Computed values

Q: What does r²SCAN give for intermetallic La5Cu2Ga3Al15 (space group I4mm)?
A: The La 5d PDOS at EF (states/eV/La atom) is 0.79, the La 4f PDOS at EF (states/eV/La atom) is 0.17, the Cu 3d PDOS at EF (states/eV/Cu atom) is 0.066, the Ga 4s PDOS at EF (states/eV/Ga atom) is 0.19, the Ga 4p PDOS at EF (states/eV/Ga atom) is 0.30 and the Al 3p PDOS at EF (states/eV/Al atom) is 0.23.

Q: What does r2SCAN+rVV10 give for intermetallic Ca2InBi4 (space group I4/mmm)?
A: The width of the energy range where the principal components of Re ε differ in sign is 0.00 eV and the average imaginary part of the interband relative permittivity (800–2500 nm) is 36.

Q: What does r2SCAN+rVV10 give for TaTlOI4 (space group C2)?
A: The me* along c is 0.27 mₑ and the electron effective mass along the b axis is 1.2 mₑ.

Q: What does r2SCAN+rVV10 give for AuRbPSe2S (space group C2/m)?
A: The mean energy of the filled selenium 4p states measured from the valence band edge is -2.74 eV, the 3p orbital population per S atom (occupied states) is 4.7 and the mean energy of the filled sulfur 3p states measured from the valence band edge is -2.41 eV.

Task: estimate the r²SCAN result for AlBaSi5O2N7 (space group P1).
Answer: elastic tensor component C44 80.6 GPa, elastic tensor component C55 94.8 GPa, elastic tensor component C66 93.0 GPa, elastic tensor component C14 10.1 GPa, elastic tensor component C15 -4.2 GPa and elastic tensor component C16 -2.7 GPa

Task: estimate the r²SCAN result for the calcium rhodium gallium phosphide CaRh2GaP (space group I4mm) (remark: metallic, and in good metals electrons carry most of the heat).
Answer: bulk-to-shear modulus ratio 1.68, longitudinal sound velocity 5.57 km s⁻¹, sound velocity vT (shear mode) 3.21 km s⁻¹, average elastic wave velocity vm 3.56 km s⁻¹, characteristic Debye temperature Θ 413 K and lower limit of lattice thermal conductivity 1.0 W/m-K

Task: estimate the r2SCAN+U result for the calcium nickel fluoride CaNi2F6 (space group P-31m).
Answer: μ0M 0.41 T

Task: estimate the r²SCAN result for the scandium manganese gallium carbide Sc4Mn2Ga3C3 (space group C2/c).
Answer: Sc 3d PDOS at EF (states/eV/Sc atom) 0.15, Mn 3d PDOS at EF (states/eV/Mn atom) 0.24, Ga 4s PDOS at EF (states/eV/Ga atom) 0.021, Ga 4p PDOS at EF (states/eV/Ga atom) 0.17 and C 2p PDOS at EF (states/eV/C atom) 0.10

Task: estimate the r²SCAN result for AlInRh2Fe2Ti2 (space group P-4m2).
Answer: magnetic moment per atom 0.00 Bohr magnetons per atom

Q: What does r²SCAN give for the niobium nickel boride NbNiB3 (space group Cmcm)?
A: The bulk modulus is 280 GPa.

Task: estimate the r²SCAN result for the yttrium magnesium antimonide Y6Mg5Sb (space group Cmmm).
Answer: real part ε1 of the complex permittivity for 633 nm light -4.4 and ε2 at 633 nm 20

Task: estimate the r²SCAN result for Al3Rh2FeZr2Hf (space group Amm2).
Answer: E_form -0.70 eV atom⁻¹

Q: What does r²SCAN give for skutterudite Ir2Sn3Se3?
A: The energy offset between the first and second valence bands is 0.66 eV.

Task: estimate the r2SCAN+rVV10 result for RbCl4F (space group C2/c).
Answer: electron density-of-states effective mass 2.1 mₑ, conduction-band effective DOS at room temperature 7.7e+19 cm⁻³, energy of the next conduction band above the lowest one 0.29 eV, hole effective mass 5.1 mₑ, mh* (DOS) 13 mₑ and effective density of states for holes at room temperature 1.2e+21 cm⁻³

Q: What does r2SCAN+rVV10 give for the cesium lead tin chloride Cs3Pb2SnCl9 (space group P-3m1)?
A: The EFG tensor eigenvalue Vzz for Pb is -0.066 ×10²¹ V/m², the Pb quadrupolar asymmetry parameter ηQ is 0.00, the EFG tensor eigenvalue Vzz for Sn is 0.074 ×10²¹ V/m² and the Sn quadrupolar asymmetry parameter ηQ is 0.00.

Q: What does r²SCAN give for weberite-type cadmium pyroantimonate?
A: The E_form is -1.54 eV atom⁻¹.